Task: estimate the HSE06 result for Rb2K4O3 (C2/m, #12).
Answer: calculated VBM–CBM gap 2.95 eV

Q: What does r²SCAN+U give for copper manganite (I4_1/a, #88)?
A: The calculated VBM–CBM gap is 0.00 eV.

Q: What does DD-r²SCANH give for AlSi4C4N (R3m, #160)?
A: The calculated VBM–CBM gap is 2.53 eV.

Task: estimate the r2SCAN result for Na3BiCdO5 (P-1).
Answer: calculated VBM–CBM gap 1.40 eV

Task: estimate the HSE06 result for Ba3Pb4Te5Se2 (R3m, #160).
Answer: calculated VBM–CBM gap 1.44 eV

Q: What does PBE give for Cs2Mn3S4 (Ibam, #72)?
A: The calculated VBM–CBM gap is 1.32 eV.

Q: What does r2SCAN give for SrCaF4 (Pnma, #62)?
A: The calculated VBM–CBM gap is 7.93 eV.

Q: What does an optimally tuned hybrid with spin-orbit coupling give for Ba2CdH6 (I4/mmm, #139)?
A: The calculated VBM–CBM gap is 2.80 eV.